Calculated properties

Compound; Space group; Case; Theory; Theoretical bandgap [eV]
Gd₄P₃Sb; Cmmm; -; HSE06; 0.0
VCdAg₂Te₄; I4̄2m; uniaxial [001] strain of -1.5%, laterally clamped; HSE06; 0.0
Ba4Tl3InBi2As2; Cm; -; r2SCAN; 1.0
Mg5ZnO6; P4/mmm; -; DD-r²SCANH; 6.3
Cd₃Sn₂Se₂Te₃; R3m; cell parameters taken from Sn₂Ge₃Se₂Te₃; HSE06; 0.0
WTaGe2Si2; Cm; -; WC; 0.0
InCd₂Pt; P4/mmm; -; HISS; 0.0
zirconium difluoride; R3m; -; HSE06+D3; 2.5
InLaF₆; R3̄; -; r2SCAN; 6.9
CsK2Bi; Fm-3m; -; GLLB-SC; 2.0
PdCa₃As₄; Immm; -; HSE06; 0.0
Sc₂SbTe; R3̄m; cell parameters taken from Sc₂SbSe; r2SCAN; 0.0
In₂Pt₃S₂; R3̄m; cell parameters taken from Rh₃In₂S₂; HSE06; 0.0
ZnCdAl2Br8; P1; -; DD-r²SCANH; 4.9
Sn₂BaTe₃; P3̄m1; -; HSE06; 1.2
Mg₂Sr₃BaSb₂As₂; Cm; -; HSE06; 1.3